{"compound": "GaAs", "space_group": "F-43m", "system": "under a constant hydrostatic pressure of 8 GPa, in shear on (111) along [11-2], other stresses relaxed, stress and strain counted from the hydrostatic state", "method": "r²SCAN", "shear component of the Cauchy stress at an imposed shear strain of 21% [GPa]": 5.20, "shear component of the Cauchy stress at an imposed shear strain of 24.5% [GPa]": 5.38, "shear component of the Cauchy stress at an imposed shear strain of 28% [GPa]": 5.42, "shear component of the Cauchy stress at an imposed shear strain of 31.5% [GPa]": 5.37, "shear component of the Cauchy stress at an imposed shear strain of 35% [GPa]": 5.20}
{"compound": "aluminium nitride", "space_group": "P6_3mc", "system": "hexagonal wurtzite, hydrostatic pressure held at 4 GPa, shear in the (0001)[1-100] system, other stresses kept at their hydrostatic values, stress and strain zeroed after pressurization", "method": "GGA-PBEsol", "shear component of the Cauchy stress at an imposed shear strain of 21% [GPa]": 17.1, "shear component of the Cauchy stress at an imposed shear strain of 24.5% [GPa]": 18.0, "shear component of the Cauchy stress at an imposed shear strain of 28% [GPa]": 18.2, "shear component of the Cauchy stress at an imposed shear strain of 31.5% [GPa]": 17.5}
{"compound": "tantalum mononitride", "space_group": "P-6m2", "system": "structure type WC, shear plane (0001), shear direction [1-100], constant 8 GPa confining pressure, otherwise relaxed, stress and strain zeroed after hydrostatic loading", "method": "r²SCAN", "shear component of the Cauchy stress at an imposed shear strain of 17.5% [GPa]": 31.4, "shear component of the Cauchy stress at an imposed shear strain of 19.2% [GPa]": 30.5, "shear component of the Cauchy stress at an imposed shear strain of 21% [GPa]": 28.8}
{"compound": "tantalum metal", "space_group": "Im-3m", "system": "shear plane (112), shear direction [-1-11], isotropic tension held at 2 GPa, remaining stresses relaxed, with the hydrostatically expanded crystal as the stress and strain reference", "method": "r²SCAN", "shear component of the Cauchy stress at an imposed shear strain of 1.4% [GPa]": 0.75, "shear component of the Cauchy stress at an imposed shear strain of 3.5% [GPa]": 1.91, "shear component of the Cauchy stress at an imposed shear strain of 7% [GPa]": 3.76, "shear component of the Cauchy stress at an imposed shear strain of 10.5% [GPa]": 5.09, "shear component of the Cauchy stress at an imposed shear strain of 14% [GPa]": 5.61}
{"compound": "tungsten silicide", "space_group": "I4/mmm", "system": "C11b crystal, shear plane (110), shear direction [1-11], cell otherwise free to relax", "method": "GGA-PBEsol", "shear component of the Cauchy stress at an imposed shear strain of 1.4% [GPa]": 2.75, "shear component of the Cauchy stress at an imposed shear strain of 3.5% [GPa]": 6.79, "shear component of the Cauchy stress at an imposed shear strain of 7% [GPa]": 13.1, "shear component of the Cauchy stress at an imposed shear strain of 10.5% [GPa]": 18.4, "shear component of the Cauchy stress at an imposed shear strain of 14% [GPa]": 22.8, "shear component of the Cauchy stress at an imposed shear strain of 17.5% [GPa]": 26.1}
{"compound": "Si", "space_group": "Fd-3m", "system": "ordered alloy with Sb on 1 of 16 Si sites, neutral Si15Sb cell of symmetry F-43m, in shear on (111) along [11-2], other stresses relaxed", "method": "GGA-PBEsol", "shear component of the Cauchy stress at an imposed shear strain of 1.4% [GPa]": 0.45, "shear component of the Cauchy stress at an imposed shear strain of 3.5% [GPa]": 1.08, "shear component of the Cauchy stress at an imposed shear strain of 7% [GPa]": 1.80, "shear component of the Cauchy stress at an imposed shear strain of 10.5% [GPa]": 2.47, "shear component of the Cauchy stress at an imposed shear strain of 14% [GPa]": 3.33, "shear component of the Cauchy stress at an imposed shear strain of 17.5% [GPa]": 4.22}
{"compound": "germanium", "space_group": "Fd-3m", "system": "under (001)[100] shear, all other stress components relaxed", "method": "GGA-PBEsol", "shear component of the Cauchy stress at an imposed shear strain of 21% [GPa]": 8.45, "shear component of the Cauchy stress at an imposed shear strain of 22.8% [GPa]": 8.34, "shear component of the Cauchy stress at an imposed shear strain of 24.5% [GPa]": 8.07}
{"compound": "niobium mononitride", "space_group": "Fm-3m", "system": "under (111)[11-2] shear, all other stress components relaxed", "method": "RPBE", "remark": "in r2SCAN the structure is unstable, or nearly so, even before it's strained", "shear component of the Cauchy stress at an imposed shear strain of 11.4% [GPa]": 10.5, "shear component of the Cauchy stress at an imposed shear strain of 12.2% [GPa]": 9.45, "shear component of the Cauchy stress at an imposed shear strain of 14% [GPa]": 9.89}
{"compound": "moly disilicide", "space_group": "I4/mmm", "system": "C11b crystal, shear plane (110), shear direction [1-11], cell otherwise free to relax", "method": "RPBE", "shear component of the Cauchy stress at an imposed shear strain of 21% [GPa]": 26.4, "shear component of the Cauchy stress at an imposed shear strain of 24.5% [GPa]": 27.3, "shear component of the Cauchy stress at an imposed shear strain of 28% [GPa]": 26.8, "shear component of the Cauchy stress at an imposed shear strain of 31.5% [GPa]": 24.9}
{"compound": "aluminium oxide", "space_group": "R-3c", "system": "corundum-type, under pure shear stress along [01-1-1] on (01-12)", "method": "GGA-PBEsol", "shear component of the Cauchy stress at an imposed shear strain of 1.4% [GPa]": 2.45, "shear component of the Cauchy stress at an imposed shear strain of 3.5% [GPa]": 6.06, "shear component of the Cauchy stress at an imposed shear strain of 7% [GPa]": 11.9, "shear component of the Cauchy stress at an imposed shear strain of 10.5% [GPa]": 17.5, "shear component of the Cauchy stress at an imposed shear strain of 14% [GPa]": 22.7, "shear component of the Cauchy stress at an imposed shear strain of 17.5% [GPa]": 27.5}
{"compound": "nickel monoaluminide", "space_group": "Pm-3m", "system": "under (112)[-1-11] shear, all other stress components relaxed", "method": "r²SCAN", "shear component of the Cauchy stress at an imposed shear strain of 42% [GPa]": 8.34, "shear component of the Cauchy stress at an imposed shear strain of 45.5% [GPa]": 8.35, "shear component of the Cauchy stress at an imposed shear strain of 49% [GPa]": 8.24, "shear component of the Cauchy stress at an imposed shear strain of 52.5% [GPa]": 8.08}
{"compound": "GaN", "space_group": "P63mc", "system": "wurtzite structure, under a constant hydrostatic pressure of 4 GPa, in shear on (0001) along [1-100], other stresses relaxed, stress and strain counted from the hydrostatic state", "method": "GGA-PBEsol", "shear component of the Cauchy stress at an imposed shear strain of 21% [GPa]": 15.9, "shear component of the Cauchy stress at an imposed shear strain of 24.5% [GPa]": 17.5, "shear component of the Cauchy stress at an imposed shear strain of 28% [GPa]": 18.6, "shear component of the Cauchy stress at an imposed shear strain of 31.5% [GPa]": 19.3, "shear component of the Cauchy stress at an imposed shear strain of 35% [GPa]": 19.3}
{"compound": "aluminium", "space_group": "Fm-3m", "system": "under (111)[11-2] shear, all other stress components relaxed", "method": "r²SCAN", "remark": "past the first instability in r2SCAN", "shear component of the Cauchy stress at an imposed shear strain of 17.5% [GPa]": 4.09, "shear component of the Cauchy stress at an imposed shear strain of 19% [GPa]": 4.15, "shear component of the Cauchy stress at an imposed shear strain of 21% [GPa]": 4.07, "shear component of the Cauchy stress at an imposed shear strain of 24.5% [GPa]": 3.64}
{"compound": "zirconium boride", "space_group": "P6/mmm", "system": "structure type AlB2, shear plane (0001), shear direction [1-100], other σ_ij = 0", "method": "r²SCAN", "remark": "past the first instability in r2SCAN", "shear component of the Cauchy stress at an imposed shear strain of 24.5% [GPa]": 41.8, "shear component of the Cauchy stress at an imposed shear strain of 28% [GPa]": 42.3, "shear component of the Cauchy stress at an imposed shear strain of 31.5% [GPa]": 41.0}
{"compound": "niobium metal", "space_group": "Im-3m", "system": "under (001)[100] shear, all other stress components relaxed", "method": "r²SCAN", "shear component of the Cauchy stress at an imposed shear strain of 1.4% [GPa]": 0.15, "shear component of the Cauchy stress at an imposed shear strain of 3.5% [GPa]": 0.34}
{"compound": "silicon dioxide", "space_group": "P3_121", "system": "α-quartz phase, sheared on the (10-11) plane in the [-12-10] direction, remaining stresses relaxed to zero", "method": "GGA-PBEsol", "remark": "the indices depend on the axes' setting, which may be turned 180° about c from the usual one", "shear component of the Cauchy stress at an imposed shear strain of 38.5% [GPa]": 17.2, "shear component of the Cauchy stress at an imposed shear strain of 42% [GPa]": 16.4}
{"compound": "platinum", "space_group": "Fm-3m", "system": "under (111)[1-10] shear, all other stress components relaxed", "method": "r²SCAN", "remark": "a lower, probably false magnetic state was set aside; so low a stress is rough, and there may be a later peak; sensitive to the electronic smearing", "shear component of the Cauchy stress at an imposed shear strain of 1.4% [GPa]": 0.60, "shear component of the Cauchy stress at an imposed shear strain of 2.4% [GPa]": 0.97, "shear component of the Cauchy stress at an imposed shear strain of 3% [GPa]": 1.10, "shear component of the Cauchy stress at an imposed shear strain of 3.5% [GPa]": 1.20, "shear component of the Cauchy stress at an imposed shear strain of 4.4% [GPa]": 1.25, "shear component of the Cauchy stress at an imposed shear strain of 5.2% [GPa]": 1.20}
{"compound": "titanium", "space_group": "P6_3/mmc", "system": "under (0001)[2-1-10] shear, all other stress components relaxed", "method": "GGA-PBEsol", "remark": "in r2SCAN the structure is unstable, or nearly so, even before it's strained; sensitive to the electronic smearing", "shear component of the Cauchy stress at an imposed shear strain of 19.2% [GPa]": 5.06, "shear component of the Cauchy stress at an imposed shear strain of 21% [GPa]": 4.83}
{"compound": "zinc(II) oxide", "space_group": "P6_3mc", "system": "wurtzite-type, sheared along [0001] on (11-20) with the remaining stresses relaxed to zero", "method": "RPBE", "remark": "past the first instability in r2SCAN", "shear component of the Cauchy stress at an imposed shear strain of 28% [GPa]": 9.95, "shear component of the Cauchy stress at an imposed shear strain of 31.5% [GPa]": 10.7, "shear component of the Cauchy stress at an imposed shear strain of 35% [GPa]": 10.5, "shear component of the Cauchy stress at an imposed shear strain of 38.5% [GPa]": 3.36}
{"compound": "ZrN", "space_group": "Fm-3m", "system": "in shear on (111) along [11-2], other stresses relaxed", "method": "GGA-PBEsol", "remark": "past the first instability in r2SCAN", "shear component of the Cauchy stress at an imposed shear strain of 49% [GPa]": 43.3}
{"compound": "titanium disilicide", "space_group": "Fddd", "system": "C54 phase, b < a < c, (001)[100] shear, all other stress components relaxed", "method": "GGA-PBEsol", "shear component of the Cauchy stress at an imposed shear strain of 1.4% [GPa]": 1.05, "shear component of the Cauchy stress at an imposed shear strain of 3.5% [GPa]": 2.66, "shear component of the Cauchy stress at an imposed shear strain of 7% [GPa]": 5.44, "shear component of the Cauchy stress at an imposed shear strain of 10.5% [GPa]": 8.25, "shear component of the Cauchy stress at an imposed shear strain of 14% [GPa]": 10.8, "shear component of the Cauchy stress at an imposed shear strain of 17.5% [GPa]": 13.0}
{"compound": "hafnium dioxide", "space_group": "P2_1/c", "system": "baddeleyite structure, a < b < c, β = 100°, (110)[00-1] shear, all other stress components relaxed", "method": "r²SCAN", "shear component of the Cauchy stress at an imposed shear strain of 1.4% [GPa]": 1.28, "shear component of the Cauchy stress at an imposed shear strain of 3.5% [GPa]": 3.18, "shear component of the Cauchy stress at an imposed shear strain of 7% [GPa]": 6.17, "shear component of the Cauchy stress at an imposed shear strain of 8.8% [GPa]": 7.48, "shear component of the Cauchy stress at an imposed shear strain of 10.5% [GPa]": 8.45, "shear component of the Cauchy stress at an imposed shear strain of 11.3% [GPa]": 8.65}
{"compound": "copper", "space_group": "Fm-3m", "system": "under (111)[11-2] shear, all other stress components relaxed", "method": "r²SCAN", "shear component of the Cauchy stress at an imposed shear strain of 15.8% [GPa]": 2.29, "shear component of the Cauchy stress at an imposed shear strain of 17.5% [GPa]": 2.18}
{"compound": "purple gold", "space_group": "Fm-3m", "system": "fluorite structure, (001)[100] shear, other stress components relaxed", "method": "RPBE", "shear component of the Cauchy stress at an imposed shear strain of 1.4% [GPa]": 0.66, "shear component of the Cauchy stress at an imposed shear strain of 3.5% [GPa]": 1.55, "shear component of the Cauchy stress at an imposed shear strain of 7% [GPa]": 2.84, "shear component of the Cauchy stress at an imposed shear strain of 8.8% [GPa]": 3.15, "shear component of the Cauchy stress at an imposed shear strain of 9.6% [GPa]": 3.18, "shear component of the Cauchy stress at an imposed shear strain of 10.5% [GPa]": 3.21}
{"compound": "calcium difluoride", "space_group": "Fm-3m", "system": "fluorite structure, (001)[110] shear, other stress components relaxed", "method": "RPBE", "shear component of the Cauchy stress at an imposed shear strain of 1.4% [GPa]": 0.32, "shear component of the Cauchy stress at an imposed shear strain of 3.5% [GPa]": 0.79, "shear component of the Cauchy stress at an imposed shear strain of 7% [GPa]": 1.53, "shear component of the Cauchy stress at an imposed shear strain of 10.5% [GPa]": 2.17, "shear component of the Cauchy stress at an imposed shear strain of 14% [GPa]": 2.65, "shear component of the Cauchy stress at an imposed shear strain of 17.5% [GPa]": 2.93}
{"compound": "CoSi2", "space_group": "Fm-3m", "system": "fluorite-type structure, under a constant hydrostatic pressure of 8 GPa, in shear on (001) along [110], other stresses relaxed, stress and strain counted from the hydrostatic state", "method": "RPBE", "shear component of the Cauchy stress at an imposed shear strain of 1.4% [GPa]": 1.30, "shear component of the Cauchy stress at an imposed shear strain of 3.5% [GPa]": 3.24, "shear component of the Cauchy stress at an imposed shear strain of 7% [GPa]": 6.19, "shear component of the Cauchy stress at an imposed shear strain of 10.5% [GPa]": 8.40}
{"compound": "molybdenum", "space_group": "Im-3m", "system": "under (001)[100] shear, all other stress components relaxed", "method": "r²SCAN", "shear component of the Cauchy stress at an imposed shear strain of 1.4% [GPa]": 1.41, "shear component of the Cauchy stress at an imposed shear strain of 3.5% [GPa]": 3.66, "shear component of the Cauchy stress at an imposed shear strain of 7% [GPa]": 7.42, "shear component of the Cauchy stress at an imposed shear strain of 10.5% [GPa]": 11.0, "shear component of the Cauchy stress at an imposed shear strain of 14% [GPa]": 14.7, "shear component of the Cauchy stress at an imposed shear strain of 17.5% [GPa]": 17.8}
{"compound": "carborundum", "space_group": "P6_3mc", "system": "4H polytype, pure shear stress on the (10-11) plane in the [-12-10] direction", "method": "RPBE", "shear component of the Cauchy stress at an imposed shear strain of 1.4% [GPa]": 2.60, "shear component of the Cauchy stress at an imposed shear strain of 3.5% [GPa]": 6.48, "shear component of the Cauchy stress at an imposed shear strain of 7% [GPa]": 12.7, "shear component of the Cauchy stress at an imposed shear strain of 10.5% [GPa]": 18.5, "shear component of the Cauchy stress at an imposed shear strain of 14% [GPa]": 23.7, "shear component of the Cauchy stress at an imposed shear strain of 17.5% [GPa]": 28.2}
{"compound": "ruthenium metal", "space_group": "P6_3/mmc", "system": "shear plane (0001), shear direction [1-100], isotropic tension held at 2 GPa, remaining stresses relaxed, with the hydrostatically expanded crystal as the stress and strain reference", "method": "RPBE", "shear component of the Cauchy stress at an imposed shear strain of 17.5% [GPa]": 8.39}
{"compound": "scandium trialuminide", "space_group": "Pm-3m", "system": "L12 structure, in shear on (111) along [1-10], other stresses relaxed", "method": "RPBE", "shear component of the Cauchy stress at an imposed shear strain of 1.4% [GPa]": 1.00, "shear component of the Cauchy stress at an imposed shear strain of 3.5% [GPa]": 2.42, "shear component of the Cauchy stress at an imposed shear strain of 7% [GPa]": 4.43, "shear component of the Cauchy stress at an imposed shear strain of 10.5% [GPa]": 5.59, "shear component of the Cauchy stress at an imposed shear strain of 14% [GPa]": 6.22, "shear component of the Cauchy stress at an imposed shear strain of 17.5% [GPa]": 6.63}
{"compound": "LiNbO3", "space_group": "R3c", "system": "LiNbO3-type structure, in shear on (11-20) along [1-100], other stresses relaxed", "method": "RPBE", "shear component of the Cauchy stress at an imposed shear strain of 14.4% [GPa]": 4.57}
{"compound": "nickel", "space_group": "Fm-3m", "system": "under (110)[1-10] shear, all other stress components relaxed", "method": "GGA-PBEsol", "shear component of the Cauchy stress at an imposed shear strain of 1.4% [GPa]": 0.96, "shear component of the Cauchy stress at an imposed shear strain of 3.5% [GPa]": 2.39, "shear component of the Cauchy stress at an imposed shear strain of 7% [GPa]": 4.49, "shear component of the Cauchy stress at an imposed shear strain of 10.5% [GPa]": 6.14, "shear component of the Cauchy stress at an imposed shear strain of 14% [GPa]": 7.22, "shear component of the Cauchy stress at an imposed shear strain of 17.5% [GPa]": 7.57}